Simulation summary

compound, symmetry, case, theory, lowest optical phonon at the zone centre (negative if imaginary) [cm⁻¹]
Sn2Si2CGe3, "Amm2, No. 38", pressure: 8 GPa, HSE06, 36.08